At the r2SCAN+rVV10 level, rhombohedral Ir$_{3}$TeIBr$_{6}$ [R3m] shows a magnetic moment of 0.00 μB/atom.
At the r2SCAN level, TiWO4 [C2/m] shows a magnetic moment of 0.00 μB/atom.
At the r2SCAN level, triclinic Y$_{13}$Rh$_{4}$Sb$_{9}$Te$_{4}$ [P$\bar{1}$] shows a magnetic moment of 0.00 μB/atom.
According to r2SCAN, orthorhombic Sr$_{2}$Cu$_{2}$O$_{5}$ [Cmcm] has a magnetic moment of 0.00 μB/atom.